DFT results

With r²SCAN, we obtain for BaCe2FeS5(001) surface in I4/mcm, tetragonal (terminated by a half layer of S over Ce2S and, on the other side, terminated by a half layer of S over BaFe) a surface energy γ̄ (mean of top and bottom surfaces) of 0.72 J m-2 and a mean tensile surface stress τ (in-plane average) of -0.2 N/m.
Calculations on MgZn2S3(110) surface in Cmc2_1, orthorhombic (terminated by Zn2S2 over MgZnS2 and, on the other side, terminated by MgZnS2 over MgZnS2) with r²SCAN yield a surface energy γ̄ (mean of top and bottom surfaces) of 0.53 J m-2 and a mean tensile surface stress τ (in-plane average) of 0.1 N/m.
With r²SCAN, we obtain for CaRu2GeC(001) surface in Cmcm, orthorhombic (terminated by Ru over C and, on the other side, terminated by CaGe over Ru) a surface energy γ̄ (mean of top and bottom surfaces) of 1.64 J m-2 and a mean tensile surface stress τ (in-plane average) of 1.3 N/m.
With r²SCAN, we obtain for Cu2ZnGeTe2S2(111) surface in Fmm2, orthorhombic (terminated by a half layer of Zn over S and, on the other side, terminated by a half layer of Zn over Te) a surface energy γ̄ (mean of top and bottom surfaces) of 0.35 J m-2 and a mean tensile surface stress τ (in-plane average) of 0.2 N/m.
Calculations on Ca2TiNbO6(010) surface in P2_1/m, monoclinic (terminated by Ca2O2 over 2 O and, on the other side, terminated by 2 O over TiNb) with r²SCAN yield a surface energy γ̄ (mean of top and bottom surfaces) of 1.32 J m-2 and a mean tensile surface stress τ (in-plane average) of 0.6 N/m.
With r2SCAN+rVV10, we obtain for the (100) surface of Hg4Te3S in P-4m2 (ending in Hg2TeS over Hg2Te2 and, on the other side, ending in Hg2Te2 over Hg2TeS) a surface energy γ̄ (mean of top and bottom surfaces) of 0.26 J m-2 and a mean tensile surface stress τ (in-plane average) of 0.3 N/m.
Calculations on In4Sn3O12(310) surface in P1, triclinic (terminated by SnO3 over In3Sn2O6 and, on the other side, terminated by InO3 over In3Sn2O6) with r²SCAN yield a surface energy γ̄ (mean of top and bottom surfaces) of 1.42 J m-2, an occupied surface-state energy referenced to the valence band top of 0.73 eV and a mean tensile surface stress τ (in-plane average) of 1.9 N/m.
With r²SCAN, we obtain for La3Ni3Si7(011) surface in Amm2, orthorhombic (terminated by Si over Ni, Si, La, Si and Si and, on the other side, terminated by La over Si, Ni, Si, La, Si and Ni) a surface energy γ̄ (mean of top and bottom surfaces) of 1.40 J m-2 and a mean tensile surface stress τ (in-plane average) of 1.7 N/m.
With r²SCAN, we obtain for BaIrAl9(0001) surface in P6_3/mmc, hexagonal (terminated by BaIrAl3 over 3 Al and, on the other side, terminated by 3 Al over 3 Al) a surface energy γ̄ (mean of top and bottom surfaces) of 1.12 J m-2 and a mean tensile surface stress τ (in-plane average) of 2.6 N/m.
Calculations on MgRu2O6(10-11) surface in P321, trigonal (terminated by Ru over RuO3 and, on the other side, terminated by RuO3 over 3 O) with r²SCAN yield a surface energy γ̄ (mean of top and bottom surfaces) of 1.36 J m-2 and a mean tensile surface stress τ (in-plane average) of -1.7 N/m.
Calculations on β′-TaRu(100) surface (terminated by Ta over Ru and, on the other side, terminated by Ru over Ta) with r²SCAN yield a surface energy γ̄ (mean of top and bottom surfaces) of 2.89 J m-2 and a mean tensile surface stress τ (in-plane average) of 2.1 N/m.
With r²SCAN, we obtain for the (211) surface of SrMgSi2P4 in I-4 (ending in Mg over Sr and, on the other side, ending in P over Si) a surface energy γ̄ (mean of top and bottom surfaces) of 0.70 J m-2 and a mean tensile surface stress τ (in-plane average) of 0.6 N/m.